First-principles data

| crystal | space group | system | theory | result |
|---|---|---|---|---|
| tetragonal PbTiO3 | P4mm | +1.6% uniaxial strain along [110] | PBEsol | hole mass (harmonic mean over directions) 0.475 m_e; energy relative to the unstrained cell 1.816 meV/atom; uniaxial stress, positive in tension 2.865 GPa |
| cubic Ru₃Si | No. 225 | - | WC | density of states within about 0.2 eV of the Fermi level 1.277 states/eV per atom; mean Fermi velocity 2.460 10⁵ m/s; spin polarisation near the Fermi level 8.80 %; largest spin moment on one atom 1.077 μB |
| monoclinic As₂Sb₂S₃Te₃ | No. 12 | - | PBE+D3(BJ) | bulk modulus 38 GPa |
| Ba2NbSnO6 | I4/m | - | WC | density of states within about 0.2 eV of the Fermi level 0.186 states/eV per atom |